When a neutral missing Ti atom (v_{Ti}) (next to 3 Hf, 1 Ti and 12 Zn) in trigonal ordered Hf₀.₂₅Ti₀.₇₅Zn₂ in P3m1 (cell size N_atoms = 36) is calculated with AM05, the electronic density of states near the Fermi level (within about 0.4 eV) is 0.833 states/eV per atom, the spin polarisation in the vicinity of the Fermi level is -4.86 %, the net magnetic moment of the simulation cell (spin only) is 8.142 μ_B and the maximum local spin moment is 0.949 μ_B.
When a neutral missing Ag atom (v_{Ag}) in cubic Ag1 Al1 Ca1 Y1 in F-43m (cell size N_atoms = 32) is calculated with r²SCAN-L, the electronic density of states near the Fermi level (within about 0.4 eV) is 0.594 states/eV per atom.
We ran WC on hexagonal Pt1 Si1 Zr1 in P6₃mc and found that its electronic density of states near the Fermi level (within about 0.4 eV) is 0.268 states/eV per atom.
We ran rev-vdW-DF2 on a neutral missing Mg atom (v_{Mg}) in orthorhombic Mg1 Rh2 Si1 in Cmcm (cell size N_atoms = 24) and found that its electronic density of states near the Fermi level (within about 0.4 eV) is 0.574 states/eV per atom.
We ran DFT-r2SCAN on monoclinic Co2 Fe7 Hf1 Zr2 in C2 and found that its electronic density of states near the Fermi level (within about 0.4 eV) is 0.667 states/eV per atom, its spin polarisation in the vicinity of the Fermi level is -25.82 %, its maximum local spin moment is 2.674 μ_B and its E_mix (ref. HfZr₂Co₉ and HfZr₂Fe₉, both R-3m) is -47.40 meV atom⁻¹.
We ran DFT-r2SCAN on a Fe-on-Co substitution (Fe_{Co}) (site 3 of 3) in rhombohedral Co6 Ru1 in R-3m (4.17% Fe-doped) and found that its electronic density of states near the Fermi level (within about 0.4 eV) is 0.816 states/eV per atom, its spin polarisation in the vicinity of the Fermi level is -40.79 %, its net magnetic moment of the simulation cell (spin only) is 48.84 μ_B and its maximum local spin moment is 2.974 μ_B.
When a Hf-on-Zr substitution (Hf_{Zr}) (site 2 of 3) in trigonal As2 Sb2 Ti1 Zr3 in P3m1 (1-in-12 replacement) is calculated with rev-vdW-DF2, the electronic density of states near the Fermi level (within about 0.4 eV) is 0.393 states/eV per atom.
We ran DFT-PBEsol on monoclinic C1 N4 Nb2 Zr3 in Cm and found that its electronic density of states near the Fermi level (within about 0.4 eV) is 0.346 states/eV per atom.
When tetragonal Ba1 Ir8 P4 in I4/m is calculated with r²SCAN+SOC, the electronic density of states near the Fermi level (within about 0.4 eV) is 0.388 states/eV per atom.
When cubic ordered Hf₀.₅Zr₀.₅Fe₂ in F-43m is calculated with DFT (LDA), the electronic density of states near the Fermi level (within about 0.4 eV) is 1.045 states/eV per atom, the spin polarisation in the vicinity of the Fermi level is -16.58 % and the maximum local spin moment is 1.717 μ_B.
When a H-on-N substitution (H_{N}) (site 4 of 4) in rhombohedral Hf3 N7 Ti4 in R-3m (4.76% H-doped) is calculated with rev-vdW-DF2, the electronic density of states near the Fermi level (within about 0.4 eV) is 0.370 states/eV per atom.
When trigonal Al6 Co1 Cu2 Rh1 in P3m1 is calculated with WC, the electronic density of states near the Fermi level (within about 0.4 eV) is 0.350 states/eV per atom.